| Formula | Symmetry | Case | Method | Remark | Result |
|---|---|---|---|---|---|
| Al7As5Sb2 | I-4m2 | - | CAM-B3LYP | doubtful: the k-mesh, or the interpolation on it, may be too coarse | calculated smallest direct gap 6.410 eV |
| GaAl3AsSb3 | P3m1, no. 156 | +1.2% uniaxial strain along [0001] | HSE | - | atomic volume 27.9 A^3/atom |
| In3Ga2As5 | R3m, no. 160 | +3% biaxial strain in the (0001) plane | N12 | doubtful: the gap is so narrow that the bands may be crossed or inverted | calculated energy gap 0.11 eV |
| Ta2PtPd | Cmmm, no. 65 | +1.5% biaxial strain in the (001) plane | HSE | without LO-TO splitting | ω_max(Γ) 192 cm-1 |